First-principles data

According to HSE06 with spin–orbit coupling, p-type transport in iron trialuminide in P42/mnm has a thermoelectric power (TEP) at room temperature with doping of 1e+18 per cubic centimetre of 478 μV K⁻¹, a thermoelectric power (TEP) at room temperature with doping of 1e+19 per cubic centimetre of 282 μV K⁻¹, a thermoelectric power (TEP) at room temperature with doping of 1e+20 per cubic centimetre of 108 μV K⁻¹ and a thermoelectric power (TEP) at room temperature with doping of 1e+21 per cubic centimetre of 28 μV K⁻¹.
According to r²SCAN with spin–orbit coupling, electrons in LaAgZnAs2 in P3m1 (remark: The undoped crystal's own electrons and holes change the coefficient by 10 μV/K or more up to 10¹⁸ per cm³ at 600 K and up to 10¹⁹ at 900 K, and the second set's often at heavier doping and lower temperature too. Those values hang on the gap, and on giving electrons and holes the same relaxation time. r2SCAN usually makes a gap too narrow. HSE06 gives these bands a gap of 0.71 eV) has a thermoelectric power (TEP) at room temperature with doping of 1e+18 per cubic centimetre of -368 μV K⁻¹, a thermoelectric power (TEP) at room temperature with doping of 1e+19 per cubic centimetre of -218 μV K⁻¹, a thermoelectric power (TEP) at room temperature with doping of 1e+20 per cubic centimetre of -148 μV K⁻¹ and a thermoelectric power (TEP) at room temperature with doping of 1e+21 per cubic centimetre of -67 μV K⁻¹.
At the HSE06 with spin–orbit coupling level, holes in BaTiGeO5 in C2/c shows a thermoelectric power (TEP) at room temperature with doping of 1e+18 per cubic centimetre of 770 μV K⁻¹, a thermoelectric power (TEP) at room temperature with doping of 1e+19 per cubic centimetre of 571 μV K⁻¹, a thermoelectric power (TEP) at room temperature with doping of 1e+20 per cubic centimetre of 374 μV K⁻¹ and a thermoelectric power (TEP) at room temperature with doping of 1e+21 per cubic centimetre of 183 μV K⁻¹.
According to r²SCAN with spin–orbit coupling, CB electrons in alpha-yttrium disilicate in P-1 has a thermoelectric power (TEP) at room temperature with doping of 1e+18 per cubic centimetre of -435 μV K⁻¹, a thermoelectric power (TEP) at room temperature with doping of 1e+19 per cubic centimetre of -242 μV K⁻¹, a thermoelectric power (TEP) at room temperature with doping of 1e+20 per cubic centimetre of -80 μV K⁻¹ and a thermoelectric power (TEP) at room temperature with doping of 1e+21 per cubic centimetre of -18 μV K⁻¹.